Simulation summary

* BaMg2Pt (space group R3m, No. 160): MACE-MPA-0 (machine-learned potential) V/N 28.7 A^3/atom
* RbK4CuO2S (space group P4/mmm): MACE-MPA-0 (machine-learned potential) minimum optical phonon frequency ω_min at the Γ point (imaginary modes negative) 35.80 1/cm
* NaCuF2 (space group R-3m, No. 166): DFT (r2SCAN) ΔH_f -2.12 eV per atom
* ordered Sc2Hf0.5Ti0.5Co3 (space group I4/mmm, No. 139): vdW-DF2 (remark: doubtful: it includes the strain energy of another functional's geometry) ΔH_f -0.47 eV per atom
* CsGaAsH (space group P3m1, No. 156): DFT (PBEsol) (remark: doubtful) average ε_∞ 9.164, n_avg (long-wavelength limit, mean over directions) 3.027
* W3TaRh2 (space group Fmm2, No. 42): r2SCAN+SOC calculated bandgap 0.00 eV
* MgS2 (space group Pa-3), +1% biaxial strain in the (001) plane: hybrid DFT (HSE06) (remark: doubtful: the step to a band edge, which was taken from another method's bands, may not hold here) calculated bandgap 3.54 eV
* MgRh2NiC (space group P4/mmm, No. 123): WC DOS near E_F (about ±0.2 eV) 0.278 states/eV per atom